According to rev-vdW-DF2, an adlayer of CH on Ir(211) (1.09 nm² cell) has a work function (0.9 per nm²) of 5.37 eV, a mean Bader charge per adsorbate (0.9 per nm²) of -0.35 e, a work function (3.7 per nm²) of 4.97 eV, a mean Bader charge per adsorbate (3.7 per nm²) of -0.38 e, a work function (5.5 per nm²) of 4.71 eV and a mean Bader charge per adsorbate (5.5 per nm²) of -0.37 e.
At the r2SCAN ΔSCF on HSE06 geometries level, a Si atom (bonded to 3 O at 1.63 to 1.71 Å and 1 Ti at 2.67 Å; bonded to the added Ti; 1.3 Å into the amorphous SiO2 from the interface) at Ti on Hf's site (charge -3; spin moment 1 μB; at the interface) in a stack of a-HfO$_2$ on a-SiO$_2$ (remark: atoms' shifts narrowly missed their lab check; one small model of the interface; the mean of any spin-split line; includes a wider rearrangement of the stack; atoms move off their sites; the frozen core made Si's shifts 12% too large in test molecules) shows a core-level Si 2p binding-energy shift (relative to the mean line inside the amorphous SiO2 without the defect) of -2.12 eV.
According to CCSD(T)//PBE0-D3(BJ), the gas-phase reaction AlI3 + H2S → AlI2(SH) + HI (remark: not checked against measurements; the saddle lies below the separated products; the barrier from the reactants' complex may be much higher) has an activation enthalpy at 298 K (one step, from separated reactants) of 20.1 kJ/mol.
According to optB88-vdW//rev-vdW-DF2, a TaSi$_2$(10$\bar{1}$1) slab [No. 181] (outer planes as cut: Si/Si/Si/Si at depths of 0.0/0.6/0.7/1.3 Å) (remark: not checked against measurements) has a surface energy (at mid-range chemical potentials) of 2.06 J/m2.